Crystal & System & Theory & Remark & Common logarithm of the desorption rate coefficient k$_{des}$ in s⁻¹ at 200 °C & Common logarithm of the desorption rate coefficient k$_{des}$ in s⁻¹ at 300 °C & Common logarithm of the desorption rate coefficient k$_{des}$ in s⁻¹ at 400 °C \\
\hline
CO/Mo(110) & - & detailed balance with unit sticking on optB88-vdW//rev-vdW-DF2 & the same calculation in rev-vdW-DF2 missed its lab check on binding energies & -4.0 & -0.5 & 1.8 \\
adsorbed cyclo-CH$_{2}$CH$_{2}$CH$_{2}$CHCH on the (0001) surface of ruthenium & - & detailed balance with unit sticking on rev-vdW-DF2 & this method missed its lab check on binding energies & 1.3 & 4.2 & 6.2 \\
SiCl2I2 adsorbed on Mo/Si-terminated tetragonal MoSi2(110) & - & detailed balance with unit sticking on r²SCAN+rVV10//rev-vdW-DF2 & the same calculation in rev-vdW-DF2 missed its lab check on binding energies & -10.0 & -5.3 & -2.0 \\
EtCpH adsorbed on the Rh(111) surface & EtCpH: 1-ethylcyclopentadiene & detailed balance with unit sticking on r²SCAN+rVV10//rev-vdW-DF2 & the same calculation in rev-vdW-DF2 missed its lab check on binding energies; the slab's lower magnetic state isn't used & -11.5 & -6.2 & -2.5 \\